Calculations on FeNiSr4Ge2O12 in P4/mmm with r²SCAN yield a modulus of rigidity of 117 GPa and a modulus of elasticity of 287 GPa. Calculations on the magnesium zinc tin oxide MgZnSnO4 in Imma with r²SCAN yield a modulus of rigidity of 75 GPa and a modulus of elasticity of 195 GPa. Calculations on NbCsBAsO6 in Pna2_1 with r²SCAN yield a modulus of rigidity of 29 GPa and a modulus of elasticity of 72 GPa. With r²SCAN, we obtain for the iron nickel nitride FeNi7N in Pmma a modulus of rigidity of 72 GPa and a modulus of elasticity of 193 GPa. With r²SCAN+rVV10, we obtain for the magnesium zinc oxide Mg15ZnO16 in Im-3m a modulus of rigidity of 133 GPa and a modulus of elasticity of 317 GPa. With r²SCAN, we obtain for the sodium technetium oxide NaTcO3 in P2_1/m a modulus of rigidity of 71 GPa and a modulus of elasticity of 176 GPa. With r²SCAN, we obtain for the calcium scandium iridium oxide Ca4Sc3Ir2O4 in I4/mmm a modulus of rigidity of 61 GPa and a modulus of elasticity of 158 GPa. Calculations on Ag2CrO2 in P-3m1 with r²SCAN yield a modulus of rigidity of 44 GPa and a modulus of elasticity of 119 GPa. With r²SCAN+rVV10, we obtain for the indium gallium aluminum arsenide InGa2AlAs4 in I-42m a modulus of rigidity of 41 GPa and a modulus of elasticity of 103 GPa. With r²SCAN+U, we obtain for K2FeAlO4 in Pca21 a modulus of rigidity of 32 GPa and a modulus of elasticity of 83 GPa. Calculations on Ta2O5 (tantalum pentoxide) in Cmmm with r²SCAN+rVV10 yield a modulus of rigidity of 37 GPa and a modulus of elasticity of 98 GPa. Experiment gives Ta2O5 (phase not stated) a shear modulus of 58 GPa (effective C44 of textured sputtered film, surface acoustic waves) and a Young's modulus of 133 GPa (film, dual ion beam sputtered). Calculations on ZnTa4S8 in P63/mmc with r²SCAN yield a modulus of rigidity of 47 GPa and a modulus of elasticity of 117 GPa. With r²SCAN+U, we obtain for La24V7BO48 in Pm a modulus of rigidity of 43 GPa and a modulus of elasticity of 116 GPa. With r²SCAN+rVV10, we obtain for K2ZnH2Te in Pmmn a modulus of rigidity of 9 GPa and a modulus of elasticity of 23 GPa. Calculations on the scandium zirconium carbide Sc3ZrC2 in R-3m with r²SCAN yield a modulus of rigidity of 61 GPa and a modulus of elasticity of 152 GPa. Calculations on CaScMg7Sn in Amm2 with r²SCAN yield a modulus of rigidity of 16 GPa and a modulus of elasticity of 43 GPa. Calculations on the vanadium molybdenum oxide V2MoO7 in Pa-3 with r²SCAN+U yield a modulus of rigidity of 33 GPa and a modulus of elasticity of 86 GPa. Calculations on the copper molybdenum oxide CuMo4O12 in P-1 with r²SCAN+U yield a modulus of rigidity of 45 GPa and a modulus of elasticity of 115 GPa. Calculations on the indium aluminum antimonide InAl3Sb4 in Pmn2_1 with r²SCAN+rVV10 yield a modulus of rigidity of 29 GPa and a modulus of elasticity of 74 GPa. Calculations on the strontium bismuth nickel oxide Sr2BiNiO6 in P2_1/c with r²SCAN yield a modulus of rigidity of 50 GPa and a modulus of elasticity of 134 GPa. With r²SCAN, we obtain for Ta8SbS in P4mm a modulus of rigidity of 65 GPa and a modulus of elasticity of 169 GPa. With r²SCAN+rVV10, we obtain for PdCd4 intermetallic in I4/m a modulus of rigidity of 23 GPa and a modulus of elasticity of 64 GPa. With r²SCAN+rVV10, we obtain for MnP-type rhodium monoarsenide a modulus of rigidity of 71 GPa and a modulus of elasticity of 189 GPa. With r²SCAN, we obtain for MgY2SiO6 in P2_1/c a modulus of rigidity of 114 GPa and a modulus of elasticity of 284 GPa. With r²SCAN, we obtain for Al12Zn11Au7Pd17Nb in P3m1 a modulus of rigidity of 37 GPa and a modulus of elasticity of 102 GPa. With r²SCAN+rVV10, we obtain for K8Hg2In5VTe16 in I-4m2 a modulus of rigidity of 13 GPa and a modulus of elasticity of 33 GPa. Calculations on Zn2ZrON2 in P63mc with r²SCAN yield a modulus of rigidity of 45 GPa and a modulus of elasticity of 123 GPa. With r²SCAN+rVV10, we obtain for K2Ba2O3 in R-3m a modulus of rigidity of 24 GPa and a modulus of elasticity of 62 GPa. Calculations on SnMgLiNaSe4 in P2_1 with r²SCAN+rVV10 yield a modulus of rigidity of 10 GPa and a modulus of elasticity of 27 GPa. Calculations on KW5ReAsTe7 in P1 with r²SCAN yield a modulus of rigidity of 22 GPa and a modulus of elasticity of 56 GPa. Calculations on ScHf2ZrC2N2 in R-3m with r²SCAN yield a modulus of rigidity of 188 GPa and a modulus of elasticity of 447 GPa. With r²SCAN, we obtain for TaZrSi2AsSe in P4/nmm a modulus of rigidity of 59 GPa and a modulus of elasticity of 137 GPa.